Computed values

compound; system; theory; remark; excess stress per surface in the direction of the 3.23 Å cell edge (positive values tensile) [N/m]; excess stress per surface transverse to the 3.23 Å cell edge (positive values tensile) [N/m]; excess shear stress abs(σ_12) per slab surface (axis 1 along the 3.23 Å lattice vector) [N/m]
isolated ZnO(0001) slab of 5 cation planes built from the P6_3mc wurtzite phase; bare, faces named by its polarization as cut; r2SCAN+rVV10; "not checked against measurements; the film left that phase as it relaxed, and what it became depends on the search"; -10.58; -10.58; 0.00